Computed values

DFT-HSE06 run on dangling bond on an N atom bonded to two Si and one Ga, near Si3N4/polar-Al0.25Ga0.75N interfaces, 1.1 Å into the amorphous Si3N4 from interface 1, the metal face, (0001), of Al0.25Ga0.75N against Si3N4, total charge 0, reaction: N-H + H′2 → N-H′ + HH′ (remark: one path at one site in one model; an end point may not be fully relaxed; more than one step, with one saddle converged; the path dips below its start; not checked against measurements) finished: activation barrier in the forward direction = 1.67 eV
PBEsol (partly with r2SCAN force constants) + T-matrix and Boltzmann transport run on 4H-SiC, Li interstitial, 4H, q = +1, without phonon-carrier scattering, n_def = 1×10²⁰ cm⁻³ (remark: the same calculation in r2SCAN missed its lab check on dopants that give free carriers; the defect's scattering is probably a little low) finished: average phonon-defect relaxation rate 1/τ at 2 THz, force-constant change only = 0.042 ns⁻¹, average phonon-defect relaxation rate 1/τ at 3 THz, force-constant change only = 0.21 ns⁻¹, average phonon-defect relaxation rate 1/τ at 4 THz, force-constant change only = 0.65 ns⁻¹, average phonon-defect relaxation rate 1/τ at 6 THz, force-constant change only = 3.6 ns⁻¹, average phonon-defect relaxation rate 1/τ at 8 THz, force-constant change only = 23 ns⁻¹, average phonon-defect relaxation rate 1/τ at 12 THz, force-constant change only = 53 ns⁻¹
ωB97M-V/SMD//B3LYP-D4 run on aqueous cleavage of the Si-O bond of Si(OH)3-OSiH3 (a cluster model of SiO2) by water (helped by NH4⁺), plus 3 explicit H2O, etchant conc. 1 M, proceeding associatively (remark: this method missed its lab check) finished: ΔG‡(25 °C, largest rise from reactants or any earlier minimum) = 86.5 kJ/mol, log10(k_Eyring/s⁻¹) per bond at 25 °C with 1 mol/L etchant = -2.4, base-10 logarithm of the second-order rate constant per bond in L/(mol·s) from the Eyring equation at 25 °C and infinite dilution = -2.4
RPBE//rev-vdW-DF2 run on the reaction CH3CH2CH* → CH3CH2C* + H* on Si-terminated ZrSi2(021) (axes c < a < b) (remark: not checked against measurements) finished: reaction energy with each species adsorbed separately = -0.18 eV